Formula & Symmetry & Method & Atomic volume [Å³ per atom] \\
\hline
Li₈Zr₅S₁₄ (lithium zirconium sulfide) & C2/m & r2SCAN & 18.5 \\
KSbTe2 & R-3m & r2SCAN+rVV10 & 35.0 \\